DFT results

When an As(Sn) center (next to 2 Ge and 2 Sn) in orthorhombic Si2GeSn (Pmm2) (1 in 8) is calculated with r2SCAN, the a-axis length is 4.025 Å, the unit cell dimension b is 4.069 Å, the c is 11.60 Å, the average nearest-neighbor distance at the 4-coordinate dopant site is 2.593 Å and the volumetric strain based on volume per atom is -1.177 %.